{"compound": "Ti6IrPb", "space_group": "Pm-3", "method": "isotropic Eliashberg theory in PBEsol", "Tc (isotropic Migdal–Eliashberg) [K]": 4.4}